DFT results

crystal; space group; case; functional; remark; result
FeNi5Al6; Cmmm; -; r2SCAN; -; "number of electrons in occupied 3d states per Fe atom 7.1; band center ε_3d − E_F of occupied Fe states -1.75 eV; number of electrons in occupied 3d states per Ni atom 9.0; band center ε_3d − E_F of occupied Ni states -2.44 eV; number of electrons in occupied 3p states per Al atom 2.4; band center ε_3p − E_F of occupied Al states -4.49 eV"
ZrTa5; Cmmm; -; r2SCAN; -; "average Bader volume of Zr 15.3 Å3; average Bader volume of Ta 19.5 Å3"
Co6RhIr; P-6m2; 193Ir Mössbauer parameters; r2SCAN; -; Ir Mössbauer isomer shift with respect to iridium metal 0.79 mm/s
Co5PtAl6; Cmmm; -; r2SCAN; -; "electronic density of states N(E_F) with SO coupling 0.22 per eV per atom; E_coh with spin-orbit coupling 4.78 eV/atom"
Sr3LaTi4O12; Amm2; -; r2SCAN+U; -; "plasma energy 2.15 eV; rms electron group velocity at E_F 3.82 ×10⁵ m/s; ρ_0 × λ 41.3 ×10⁻¹⁶ Ω m²; min. plasma freq. 2.06 eV; largest principal plasma frequency 2.28 eV; resistivity scaling figure of merit ρλ for the best axis 38.2 ×10⁻¹⁶ Ω m²"
C4H6CdO2S4; C2/c; -; r2SCAN+rVV10; -; ΔE(VB1–VB2) 0.01 eV
Y4In5Ga2; P2/m; -; r2SCAN; metallic, and in good metals electrons carry most of the heat; "Pugh's ratio B/G 2.24; longitudinal sound velocity v_L 3.84 km/s; speed of sound (transverse waves) 2.03 km/s; average sound velocity 2.27 km/s; T_Debye 232 K; minimum lattice thermal conductivity κ_min 0.52 W m⁻¹ K⁻¹"
Ta2Cr3Co; R-3m; -; r2SCAN; -; "electronic density of states N(E_F) with SO coupling 0.75 per eV per atom; E_coh with spin-orbit coupling 5.00 eV/atom"